{"formula": "CsYbGeTe3", "sg": "Cmcm", "xc": "r²SCAN+rVV10", "degree of transport spin polarisation [%]": 37}
{"formula": "PaSe2S", "sg": "P21/m", "xc": "r²SCAN+rVV10", "degree of transport spin polarisation [%]": -44}
{"formula": "La4TcCl5", "sg": "C2/m", "xc": "r²SCAN+rVV10", "degree of transport spin polarisation [%]": -26}
{"formula": "Rb2Cr3As3", "sg": "Amm2", "xc": "r2SCAN", "degree of transport spin polarisation [%]": -41}
{"formula": "K3YbAt6", "sg": "C2", "xc": "r²SCAN+rVV10", "degree of transport spin polarisation [%]": 47}
{"formula": "SrLa2Mn2O7", "sg": "I4mm", "xc": "r²SCAN+U", "degree of transport spin polarisation [%]": 100}